Simulation summary

With r2SCAN, we obtain for ferroelectric CsH₂PO₄ an elastic constant C46 of -2.0 GPa. With r2SCAN, we obtain for HfTa₅C₅ (space group C2/m) an elastic constant C46 of 1.6 GPa. Calculations on HoNiAl₄ (space group Cmcm) with r2SCAN yield an elastic constant C11 of 193 GPa, an elastic constant C12 of 45.8 GPa, an elastic constant C13 of 80.1 GPa, an elastic constant C22 of 205 GPa, an elastic constant C23 of 60.5 GPa and an elastic constant C33 of 154 GPa. Calculations on double perovskite Ca₂CrMoO₆ with r2SCAN+U yield an elastic constant C44 of 94.9 GPa, an elastic constant C55 of 84.9 GPa, an elastic constant C66 of 108 GPa, an elastic constant C15 of 3.8 GPa, an elastic constant C25 of -4.5 GPa and an elastic constant C35 of 5.3 GPa. With r2SCAN, we obtain for Mg₈RhSn₂ (space group Immm) an elastic constant C11 of 91.5 GPa, an elastic constant C12 of 49.5 GPa, an elastic constant C13 of 30.3 GPa, an elastic constant C22 of 61.1 GPa, an elastic constant C23 of 33.4 GPa and an elastic constant C33 of 71.3 GPa. With r2SCAN+rVV10, we obtain for BaBi₂O₄ (space group R3̄m) (remark: elastically unstable) an elastic constant C11 of 108 GPa, an elastic constant C12 of 97.7 GPa, an elastic constant C13 of 28.4 GPa, an elastic constant C33 of 59.3 GPa, an elastic constant C44 of 1.0 GPa and an elastic constant C14 of -3.1 GPa. Calculations on WAlGe (space group Fdd2) with r2SCAN yield an elastic constant C44 of 63.7 GPa, an elastic constant C55 of 123 GPa and an elastic constant C66 of 102 GPa. Calculations on TaRh4Al5 (space group P4/mmm) with r2SCAN yield an elastic constant C11 of 360 GPa, an elastic constant C12 of 115 GPa, an elastic constant C13 of 145 GPa, an elastic constant C33 of 286 GPa, an elastic constant C44 of 129 GPa and an elastic constant C66 of 97.4 GPa. Calculations on B2 YAu with r2SCAN yield an elastic constant C11 of 140 GPa, an elastic constant C12 of 72.7 GPa and an elastic constant C44 of 35.4 GPa. Calculations on YMg₈Pd₄ (space group I4/mmm) with r2SCAN yield an elastic constant C11 of 139 GPa, an elastic constant C12 of 45.0 GPa, an elastic constant C13 of 33.0 GPa, an elastic constant C33 of 169 GPa, an elastic constant C44 of 21.4 GPa and an elastic constant C66 of 22.1 GPa. With r2SCAN, we obtain for ZrPd₅Sb (space group P4/mmm) an elastic constant C11 of 196 GPa, an elastic constant C12 of 130 GPa, an elastic constant C13 of 129 GPa, an elastic constant C33 of 196 GPa, an elastic constant C44 of 57.5 GPa and an elastic constant C66 of 74.8 GPa. With r2SCAN+rVV10, we obtain for beta-Ag₂HgI₄ an elastic constant C16 of 0.3 GPa. Calculations on AgCu₃In₄Te₈ (space group P1) with r2SCAN+rVV10 yield an elastic constant C24 of -6.9 GPa, an elastic constant C25 of -0.1 GPa, an elastic constant C26 of 0.0 GPa, an elastic constant C34 of 7.1 GPa, an elastic constant C35 of -0.1 GPa and an elastic constant C36 of 0.0 GPa. Calculations on Mg₄RhGa (space group I4/mcm) with r2SCAN yield an elastic constant C11 of 76.8 GPa, an elastic constant C12 of 72.4 GPa, an elastic constant C13 of 33.5 GPa, an elastic constant C33 of 132 GPa, an elastic constant C44 of 28.0 GPa and an elastic constant C66 of 43.4 GPa. Calculations on rock salt InTe with r2SCAN+rVV10 yield an elastic constant C11 of 77.1 GPa, an elastic constant C12 of 35.8 GPa and an elastic constant C44 of 12.9 GPa. With r2SCAN, we obtain for SrZn(AsO₄)(OH) (space group P2₁2₁2₁) an elastic constant C11 of 153 GPa, an elastic constant C12 of 46.0 GPa, an elastic constant C13 of 55.6 GPa, an elastic constant C22 of 98.7 GPa, an elastic constant C23 of 43.3 GPa and an elastic constant C33 of 178 GPa.